Simulation summary

According to DFT-PBEsol, TaMo3Ru10Co2 in I4/mmm, #139 (pressure: 10 GPa) has a volume of 13.1 Å³ per atom.